Simulation summary

Na3NiIn2O6 (#12) was studied in HSE, where its theoretical E_gap equals 2.1 eV.
RbNaTl2I4 (#10) was studied in HSE, where its theoretical E_gap equals 3.5 eV.
K3PaTa2O9 (P-3m1) was studied in HSE, where its theoretical E_gap equals 4.3 eV.
Within HSE, Rb3Ce2ScS6 (#12) is found to have a theoretical E_gap of 2.8 eV.